DFT results

r²SCAN on r²SCAN+rVV10 geometries run on α-cristobalite SiO2(101) slab with single (Q3) silanols at a coverage of 4.9 nm⁻², adsorbed product of the step OH* + aniline → NHPh* + H2O, coverage 0.61 × 10¹⁴ cm⁻² (remark: the product may have lower forms) finished: adsorption-induced vacuum level shift ΔE_vac (relative to the surface without adsorbate) = -0.27 eV
r²SCAN+rVV10//rev-vdW-DF2 run on MoO2(NH3)Cl/β-Mo2N(001) (mixed Mo/N termination) (remark: the same calculation in rev-vdW-DF2 missed its lab check; some starts fell apart, so it may be short-lived) finished: E_form (ref. Mo(s), HCl(g), NH3(g), H2O(g), H2(g)) = -5.16 eV
r²SCAN+rVV10//rev-vdW-DF2 run on the reaction CH3CCH* → CH3CC* + H* on Mo(111) (remark: not checked against measurements) finished: reaction energy with each species adsorbed separately = -0.40 eV
RPBE//rev-vdW-DF2 run on Rh(C2H4)F5 adsorbed on the Al/Rh-terminated RhAl(110) surface (remark: the same calculation in rev-vdW-DF2 missed its lab check; some starts fell apart, so it may be short-lived) finished: ΔE_form (ref. Rh(s), CH4(g), HF(g), H2(g)) = 3.39 eV
optB88-vdW//r²SCAN+rVV10 run on model native oxide of Cu: Cu2O(100), bridging OH coverage 5.6 per nm², inhibitor layer of butylphosphonic acid (bound by BuPO3H2 + OH* → PC4H10O3* + H2O), lateral cell area: 1.43 nm² (remark: r2SCAN+rVV10 missed its lab check on layers' densities and losses) finished: saturation density of molecules, until sites are exhausted or further molecules bind over 1.0 eV more weakly than the first = 5.6 molecules per nm²
PBEsol (partly with r²SCAN force constants) + T-matrix and Boltzmann transport run on c-boron nitride, Na_B, q = +1, S = 3/2, without phonon–carrier scattering, n_def = 1×10²⁰ cm⁻³ (remark: the same calculation in r2SCAN missed its lab check on dopants that give free carriers; the defect's scattering is probably a little low; leaves out scattering by the defect's spin or reorientation; from a small supercell, whose images affect the defect strongly) finished: mean phonon-defect scattering rate τ⁻¹ at a frequency of 3 THz = 2.3 ns⁻¹, mean phonon-defect scattering rate τ⁻¹ at a frequency of 4 THz = 23 ns⁻¹, mean phonon-defect scattering rate τ⁻¹ at a frequency of 6 THz = 470 ns⁻¹, mean phonon-defect scattering rate τ⁻¹ at a frequency of 8 THz = 72 ns⁻¹, mean phonon-defect scattering rate τ⁻¹ at a frequency of 12 THz = 81 ns⁻¹, mean phonon-defect scattering rate τ⁻¹ at a frequency of 16 THz = 130 ns⁻¹
r²SCAN run on InGaZnO4 (amorphous, low density, 5.53 g/cm³), O atom (bonded to 1 In, 1 Ga and 2 Zn; 3.21 Å from the defect) at an O vacancy holding one H (charge +1; as H on metal; the missing O was bonded to 2 In and 1 Ga; nearest metals In at 2.0 Å, In at 2.2 Å, Ga at 2.9 Å, Ga at 3.1 Å and Zn at 3.2 Å) (remark: not checked against measurements; a learned potential made the glass; without the cell's charged background, about 0.2 eV higher per unit of positive charge; with the core hole its sign may differ) finished: initial-state O 1s core-level binding energy shift relative to the O average in the defect-free film = 0.53 eV, initial-state contribution to the O 1s binding energy shift, referenced to the same atom with no defect present = 0.04 eV
HSE run on CuAu-I AlGaAs2, Mg_i, ordered alloy, elemental reference states for all atomic chemical potentials (remark: a lower state may be missing; not checked against measurements) finished: defect formation energy at mid-gap = 1.32 eV, ground-state defect charge for EF − EV = Eg/2 = 2 e, defect formation energy of the +2 charge state for EF at the valence band edge = -0.52 eV